DFT results

Task: estimate the rev-vdW-DF2 result for the reaction Ti(CH₃CH(CH₃)O)4* → Ti(CH₃CH(CH₃)O)3* + CH₃CH(CH₃)O* on Si-terminated C54-TiSi₂(111) precovered with 7.7 Cl per nm² (A = 1.82 nm²) (remark: the surface itself rearranges; the layer rearranges into a higher form than its reference, and a lower one may exist; may include a further rebuilding of the surface).
Answer: Ti–O distance in the transition state, breaking bond 2.58 Å, magnitude of the imaginary frequency at the transition state in the rigid-slab approximation 58 1/cm, net QTAIM charge on the adsorbate in the transition state -0.51 e and ZPE correction to the forward barrier 0.09 eV